Computed values

We ran r2SCAN on HSE06 geometries on Os replacing Zr (OsZr) in monoclinic ZrO<sub>2</sub> (P2<sub>1</sub>/c) (charge +2, spin 1, about C1 symmetry, nucleus: Zr with 7 O at 2.04 to 2.27 Å, 3.46 Å from the atom with the most spin) (remark: hardly checked against measurements for such a metal; the isotropic part lacks core polarization; in a test radical the isotropic part was over 25% off the all-electron value) and found that its Zr-91 spin-dipolar hyperfine constant A<sub>dip</sub> (A∥ = A<sub>iso</sub> + 2A_dip) is -1.04 MHz.